* Y₂TaNbO₈ (#3): DFT-HSE06 mass density 6.576 g/cm3, mean NN distance 1.965 Å, unit-cell parameter a 5.105 Å, unit-cell parameter b 5.451 Å, lattice parameter c 5.292 Å, β (conventional cell) 96.33 °